DFT results

HfSbTe (space group Immm) by r2SCAN+D4 => E_form -0.75 eV per atom
CoAsO4 (space group I41md) by r2SCAN+U => net spin moment 0.00 Bohr magnetons per atom
BaTl2Te2O8 (space group R-3m) by GGA-PBE => net spin moment 0.00 Bohr magnetons per atom
V4Tl12As2O21 (space group P-31m) by r²SCAN => mass per unit volume 7.35 g cm⁻³, decomposition energy (negative if stable) 6 meV per atom, cohesion energy 4.44 eV per atom
AlB2-type TiB2 by r²SCAN => mass per unit volume 4.52 g cm⁻³, cohesion energy 6.80 eV per atom, electronic density of states at the Fermi level N(E_F) 0.12 per eV per atom; vs experiment: density 4520 kg/m³ (hexagonal), cohesive energy 1860 kJ/mol
Li4Cu3AlP4 (space group P-43m) by r²SCAN => mass per unit volume 3.56 g cm⁻³, decomposition energy (negative if stable) 75 meV per atom, cohesion energy 3.44 eV per atom, electronic density of states at the Fermi level N(E_F) 0.35 per eV per atom
zinc-blende CuCl by r²SCAN => net spin moment 0.00 Bohr magnetons per atom
LuMgF5 (lutetium magnesium fluoride) (space group P212121) by r2SCAN, of the electrons alone, at long wavelengths => refractive index 1.534, optical anisotropy Δn 0.023